- AgNi8O16Zn7 in R-3m: HSE06 ρ_calc 6.98 g/cc, energy above the lowest-energy combination of other phases 113 meV/atom
- Ge4HfSc in Amm2: r2SCAN net magnetic moment μ 0.00 Bohr magnetons per atom
- Co13Cu2 in P-1: r2SCAN average volume per atom 11.1 Å3/atom
- Hg2Mg3Se5 in I-4m2: DD-RSH-CAM with spin-orbit coupling computed bandgap energy 1.89 eV
- Ba11MgO16Sr4 in I4/mmm: r2SCAN0 average volume per atom 19.4 Å3/atom
- BeGeAsP in Cc: r2SCAN static relative permittivity εr screening a point charge 11.5
- Sr5Si2P6 in Pbam: HSE06 computed minimum direct band gap 0.90 eV, computed E_gap with SO coupling 0.87 eV
- CoDySn2 in P4/nmm: r2SCAN+rVV10 formation energy -0.42 eV/atom
- CSiV2 in P63/mmc: r2SCAN, harmonic lowest Γ-point optical phonon frequency (r2SCAN, negative if imaginary) 140 cm⁻¹, largest vibrational wavenumber at the Brillouin-zone centre (r2SCAN, LO shift omitted) 681 cm⁻¹, lowest r2SCAN phonon frequency at zone-boundary points q = G/2 (negative if imaginary) 85 cm⁻¹, r2SCAN imaginary soft-mode frequency (most negative value, 0 if none) 0 cm⁻¹, max. phonon freq. (r2SCAN) 688 cm⁻¹, mean vibrational frequency from the r²SCAN functional 375 cm⁻¹
- BiIn3Te3 in Cm, (20-1) surface: r2SCAN+rVV10 γ_surf 0.40 J m⁻²
- strontium orthogermanate(10-1) surface in P21/c: r2SCAN γ_surf 0.81 J m⁻²
- Cu15LiN32P16 in I-4: r2SCANh computed bandgap energy 3.00 eV
- AlHf4P in I422: r2SCAN G 94 GPa, elastic modulus 230 GPa
- rock-salt CaO in Fm-3m: HSE06 net magnetic moment μ 0.00 Bohr magnetons per atom
- InPO4 in Pnma: r2SCAN STH level depth 2.21 eV, self-trapping energy of the hole polaron 0.848 eV
- monoclinic samarium(III) oxide: G0W0 with the Bethe-Salpeter equation (from r2SCAN) (remark: estimated for the indirect exciton, with the direct one at 5.39 eV; 4f levels left out) computed optical band gap (G0W0-BSE) 5.25 eV [expt.: Sm2O3 (B-form, C2/m): optical gap = 5.04 eV (film, 298 K, UV absorption edge)]
- Lu2O6W in P2/c: r2SCAN r2SCAN electronic dielectric constant 4.66
- AgO2Sr in C2/m: HSE06 average volume per atom 15.5 Å3/atom
- AsSSc(100) surface in Pnma: r2SCAN+rVV10 ionization potential 5.84 eV
- K3SbSe3(100) surface in P213: band alignment in G0W0 (on r2SCAN's bands) (remark: about 0.7 eV more on a face of like energy) G₀W₀ ionisation potential (IP) 5.47 eV, G0W0 electron affinity 1.52 eV, E(O2/H2O) − E_VBM (G0W0, pH 7) 0.21 eV, min(HER margin, OER margin) at pH = 7 (G0W0, lowest-energy facet) 0.21 eV
- Hf3SnO8 in P2: G0W0@r2SCAN, before the exciton one-shot GW bandgap before subtracting the exciton binding energy 6.05 eV
- Au3BiCa4 in I4/mmm: r2SCAN+rVV10 formation energy -0.83 eV/atom
- AlGe11Ta18 in C2: r2SCAN G 100 GPa, elastic modulus 257 GPa
- AgLaNi(170) surface in Cmcm, spin-restricted: r2SCAN γ_surf 0.98 J m⁻²
- BaSi4O9 in P321, (20-21) surface: r2SCAN γ_surf 1.33 J m⁻²
- DyNi2Si2 in I4/mmm: r2SCAN (remark: 4f moments left out) net magnetic moment μ 0.00 Bohr magnetons per atom
- scheelite gadolinium orthoarsenate: HSE06 computed bandgap energy 6.09 eV
- Al15Ir24La8Si in Cmm2: PBEsol G 86 GPa, elastic modulus 223 GPa
- Bi16Mg7O48Sc(011) surface in Fmmm: r2SCAN γ_surf 1.22 J m⁻²
- Co11Ga24Al in I4/mmm: r2SCAN incompressibility 122 GPa
- La6O12W in R-3: HSEsol formation energy -3.40 eV/atom [expt.: La6O12W (phase not stated): formation enthalpy = -6412 kJ/mol]
- Ag2GeSSe2 in Cmc21, Co interstitial: the study of a defect (r2SCAN+rVV10, against HSE06's band edges) E_f(defect) at EF = (EV + EC)/2 for the most favorable chemical potentials 1.52 eV, interstitial formation energy at mid-gap (elemental reference) 0.84 eV